Calculated properties

Q: What does hybrid DFT (HSE06) give for a peroxide defect formed by hole self-trapping (charge state +2) in amorphous In-Ga-Zn-O (In:Ga:Zn = 1:4:1) (in a few-Å radius around an O site at the VB edge, original nearest neighbors Ga 1.82 Å, Zn 2.00 Å, In 2.12 Å) (remark: a learned potential made the glass; not checked against measurements, and a related check on crystals missed; one site in one model)?
A: The transition level below conduction band (+2/0) is 2.29 eV and the transition level above valence band (+2/0) is 0.53 eV.

Task: estimate the DFT (r2SCAN) result for interstitial H in amorphous In-Zn-O with an In/Zn atomic ratio of 1/5 (150-atom supercell, sample 4) (remark: a learned potential made the glass; not checked against measurements; the RPA puts such levels lower in energy).
Answer: transition level below conduction band (+1/-1, between each charge's most stable site, counting only the hydride at -1) -1.06 eV

Task: estimate the DD-PBE0 result for interstitial O in amorphous In-Ga-Zn oxide (In:Ga:Zn = 2:1:1) (at a site where it rests at charge 0 as a peroxide ion, with O bonded to Ga at 1.87 Å, In at 2.22 Å, and O bonded to Zn at 2.12 Å, In at 2.13 Å, In at 2.50 Å) (remark: a learned potential made the glass; not checked against measurements, and a related check on crystals missed; a single hole may be bound too weakly; one site in one model; includes a lasting rearrangement of the glass).
Answer: transition level below conduction band (0/-1) 1.06 eV, transition level below conduction band (-1/-2) 1.69 eV, transition level above valence band (0/-1) 2.25 eV and transition level above valence band (-1/-2) 1.63 eV

Task: estimate the HISS result for an O-O dimer formed by self-trapped holes (peroxide, defect charge +2) in a-InGaZnO4 at a reduced mass density of 5.53 g/cm³ (localized within a few Å of a VBM O site, initially with d(O–Zn) = 1.92, 1.93, 2.03 Å and d(O–In) = 2.13 Å) (remark: a learned potential made the glass; not checked against measurements, and a related check on crystals missed; one site in one model).
Answer: transition level below conduction band (+2/0) 2.30 eV and transition level above valence band (+2/0) 1.12 eV

Q: What does HSE06 (relaxed in HSE06) give for substitutional N on the O site in amorphous Ga-Zn-O (Ga:Zn = 1:2) (O site, originally CN = 4 with r(O–Zn) = 1.96, 1.97, 1.99, 2.00 Å) (remark: a learned potential made the glass; not checked against measurements, and a related check on crystals missed; one site in one model)?
A: The transition level below conduction band (+1/0) is 2.01 eV, the transition level below conduction band (0/-1) is 1.01 eV, the transition level above valence band (+1/-1) is 1.44 eV, the transition level above valence band (+1/0) is 0.94 eV and the transition level above valence band (0/-1) is 1.93 eV.

Q: What does DFT (r2SCAN) give for interstitial H in amorphous In-Ga-Zn oxide (In:Ga:Zn = 2:2:1) (168-atom sample no. 5) (remark: a learned potential made the glass; not checked against measurements; the RPA puts such levels lower in energy; the trap may ionise in a larger cell)?
A: The transition level below conduction band (+1/-1, between each charge's most stable site) is -0.84 eV.

Q: What does DD-PBE0 give for substitutional N on the O site in amorphous Ga-Zn-O (Ga:Zn = 2:1) (at the oxygen site whose three bonds to gallium measured 1.87, 1.90 and 1.94 Å before defect formation) (remark: a learned potential made the glass; not checked against measurements, and a related check on crystals missed; a single hole may be bound too weakly; one site in one model)?
A: The transition level below conduction band (+1/0) is 2.65 eV, the transition level below conduction band (0/-1) is 2.08 eV, the transition level above valence band (+1/0) is 1.98 eV and the transition level above valence band (0/-1) is 2.55 eV.

Q: What does HSE06 (relaxed in HSE06) give for N_O in amorphous In-Ga-Zn-O (In:Ga:Zn = 1:2:1) (at an O site originally bonded to Ga at 1.84 Å, Zn at 1.88 Å, Ga at 1.88 Å) (remark: a learned potential made the glass; not checked against measurements, and a related check on crystals missed; one site in one model; may include the glass's own relaxation)?
A: The transition level below conduction band (+1/0) is 0.22 eV, the transition level below conduction band (0/-1) is 0.86 eV, the transition level above valence band (+1/-1) is 2.38 eV, the transition level above valence band (+1/0) is 2.70 eV and the transition level above valence band (0/-1) is 2.06 eV.

Task: estimate the HISS result for N_O in amorphous In-Ga-Zn-O (In:Ga:Zn = 5:1:6) (averaged across sites) (remark: a learned potential made the glass; not checked against measurements, and a related check on crystals missed).
Answer: transition level below conduction band (+1/-1) 0.91 eV and transition level above valence band (+1/-1) 2.13 eV

Task: estimate the DFT (r2SCAN) result for H interstitial in 3:2:1 (In:Ga:Zn) amorphous In-Ga-Zn oxide (174-atom supercell, sample 8) (remark: a learned potential made the glass; not checked against measurements; the RPA puts such levels lower in energy).
Answer: transition level below conduction band (+1/-1, between each charge's most stable site, counting only the hydride at -1) -0.87 eV

Task: estimate the hybrid DFT (HSE06) result for Pb substituting for B in free-standing single-layer h-BN (remark: the conduction band edge is a weakly bound state; a charge is only barely stable; such values missed their lab check).
Answer: transition level below conduction band (+1/0) 5.66 eV

Q: What does HISS give for substitutional F on the O site in amorphous In-Zn-O (In:Zn = 1:3) (fourfold oxygen site, bonds of 2.08, 2.11 and 2.35 Å to In and 2.15 Å to Zn before defect formation) (remark: a learned potential made the glass; not checked against measurements; one site in one model)?
A: The transition level below conduction band (+1/-1) is -1.50 eV.